Simulation summary

Calculations on the reaction Hf(PEt3)2* + 4 F* → Hf vacancy + HfF4(PEt3)2(g) at a top Hf atom (originally bonded to 6 F; already out on the surface, 6.3 Å from its lattice site) on fluorinated m-HfO₂(1̄11) with 18.3 F/nm² (surface: rebuilt, cell area: 1.31 nm²) with HSE06-D3(BJ)//r2SCAN+rVV10 (remark: not checked against measurements; crowded by its periodic images; the surface has many rebuilt forms, and lower ones may exist; the surface is metastable, as it has a lower form) yield a desorption energy (E_des) of the etch product of 4.35 eV.